DFT results

Within DFT (r2SCAN), an O atom (bonded to 2 In and 1 Zn; 3.04 Å from the defect) at an O vacancy (charge 0; the missing O was bonded to 2 In and 2 Zn; nearest metals Zn at 1.7 Å, In at 1.9 Å, In at 2.1 Å, Zn at 2.6 Å and Zn at 3.2 Å) in amorphous InGaZnO4 quenched at 270 K/ps (remark: such values missed their lab check; a learned potential made the glass) is found to have a ¹⁷O quadrupole coupling constant (C_Q) of 4.35 MHz and a quadrupolar asymmetry parameter ηQ of 0.60.